Formula & System & Theory & Remark & Result \\
\hline
amorphous HfO2 & reaction Hf-O + H2O → Hf-OH + H-O of one molecule with one Hf-O bond, at one 2.48 Å bond picked as typical, with the attacked Hf bonded to 7 O, and the leaving O to 3 Hf at angles of 96° and 138° to the bond, at the transition state & r2SCAN+rVV10 & a learned potential made the glass; other bonds change too & Bader charge of the attacked Hf 2.60 e; Bader charge of the leaving O -1.36 e; Bader charge of the molecule's O -1.34 e; Bader charge of the transferred H 0.63 e \\
amorphous-phase Hf2Si2O5N2 & reaction Hf-N + NH3 → Hf-NH2 + H-N of one molecule with one Hf-N bond, single representative site before gas exposure, Hf-N length 2.33 Å, attacked Hf coordination 6 O + 1 N, leaving N coordination 1 Si + 3 Hf, angles at N of 90, 101 and 114 deg to the bond & r2SCAN+rVV10 & a learned potential made the glass & Bader charge of the attacked Hf 2.65 e; Bader charge of the leaving N -1.97 e \\
amorphous-phase HfSiO4 & reaction Hf-O + H2O → Hf-OH + H-O of one molecule with one Hf-O bond, at one 2.24 Å bond picked as typical, with the attacked Hf bonded to 6 O, and the leaving O to 1 Si and 2 Hf at angles of 104° and 127° to the bond, with the molecule beside it, before it reacts & r2SCAN+rVV10 & a learned potential made the glass; other bonds change too & Bader charge of the attacked Hf 2.67 e; Bader charge of the leaving O -1.51 e; Bader charge of the molecule's O -1.27 e; Bader charge of the transferred H 0.65 e \\
amorphous-phase HfAl2O5 & reaction Hf-O + HF → Hf-F + H-O of one molecule with one Hf-O bond, at one 2.01 Å bond picked for a low transition state, with the attacked Hf bonded to 6 O, and the leaving O to 2 Al and 1 Hf at angles of 107° and 136° to the bond, before the molecule comes & r2SCAN+rVV10 & a learned potential made the glass & Bader charge of the attacked Hf 2.62 e; Bader charge of the leaving O -1.51 e \\